elpasolite Rb₂KYF₆ (Fm3̄m, #225) / DFT (r2SCAN) / formation energy per atom -3.57 eV/atom
Ti₃Cu₄SiGe (P6̄2m, #189) / OFR2 (remark: doubtful: it includes the strain energy of another functional's geometry) / formation energy per atom -0.40 eV/atom
CsNa₂As (R3̄m, #166) / AM05 / formation energy per atom -0.38 eV/atom
In₃Ga₂P₂Bi₃ (R3m, #160) / DFT (r2SCAN) / formation energy per atom -0.06 eV/atom
Ca2LiAuIn4 (Amm2) / hybrid DFT (HSE06) / formation energy per atom -0.48 eV/atom
CsTcCl₆ (R3̄m, #166) / DFT (r2SCAN) / formation energy per atom -1.14 eV/atom
CBr₂Te₄ (Pna2₁, #33) / DFT (r2SCAN) (remark: doubtful: it includes the strain energy of another functional's geometry) / formation energy per atom 0.10 eV/atom
Ti₂PtNiGe₂ (R3m, #160) / DFT-PBEsol / formation energy per atom -0.80 eV/atom